DFT results

* HfZrO$_4$ (hafnium zirconium oxide) [Pc], Ga atom occupying a Hf lattice site neighboring a Sr atom occupying a Hf lattice site (Ga$_{\mathrm{Hf}}$–Sr$_{\mathrm{Hf}}$), ordered alloy phase: HSE (remark: shallow levels aren't counted) lowest stable charge state -3 e
* rhombohedral YOF, Mo$_{\mathrm{i}}$ diffusion, +2 charge state: HSE (remark: In r2SCAN the search met a form with two or more host atoms on other elements' sites, 3.9 eV under the path's top; The program warned of excitonic_instability at the lowest form or on the highest hop, so an electronic state may not be the lowest) ΔE$_m$ for migration in the (0 0 1) plane 4.90 eV
* InF$_3$ (indium fluoride) [R-3c], neutral In vacancy (V$_{\mathrm{In}}$), in the indium-rich limit: r²SCAN defect formation energy 14.30 eV
* NaBa$_2$ReO$_6$ (sodium barium rhenium oxide) [Fm-3m], (1 0 0) slab, top layer NaReO$_4$, then O, from the bulk band edges: r²SCAN electron affinity χ 4.59 eV
* Sr-Cu-Sn compound SrCu$_4$Sn$_2$ [I4/mcm], dilute Cr solute: r²SCAN (remark: it replaces Cu) ΔH$_{sol}$ at saturation 0.63 eV, relaxation volume ΔV$_{rel}$ 7.0 Å³ per solute atom, magnetic moment m of the solute 3.4 μ_B
* Zr$_4$CO(0 0 1) [P2/m], top layer a half layer of O, then Zr: r²SCAN work function Φ 3.59 eV
* BaMg$_2$Si$_2$ (barium magnesium silicide) [I4/mmm], (0 0 1) slab, top layer a half layer of Ba, then Si: r²SCAN surface energy γ 0.83 J m⁻²
* Sc-Ag-In compound Sc$_5$Ag$_4$In [P4/mmm], (1 1 0) slab, top layer Sc$_5$Ag$_4$In, then Sc$_5$Ag$_4$In: r²SCAN work function Φ 3.73 eV
* CaBi$_2$O$_6$ (calcium bismuth oxide) [P-31m], (0001) slab, top layer a half layer of Ca, then 3 O: r²SCAN mean tensile surface stress (τ$_{11}$ + τ$_{22}$)/2 -1.3 N/m
* BiAsSe(1 1 0) [C2/m], top layer Se, then BiAs: r2SCAN+rVV10 vertical relaxation of surface selenium (negative towards the centre of the slab) 0.17 Å
* Cd$_4$ZnTe$_5$ (cadmium zinc telluride) [R3m], (11-20) slab, top layer Cd$_4$ZnTe$_5$, then Cd$_4$ZnTe$_5$, from the bulk band edges: HSE ionization energy 5.67 eV
* beta-GaLiO$_2$(1 1 0), top layer LiO, then Li: r²SCAN vertical relaxation of surface oxygen (negative towards the centre of the slab) 0.09 Å, vertical relaxation of surface lithium (negative towards the centre of the slab) 0.08 Å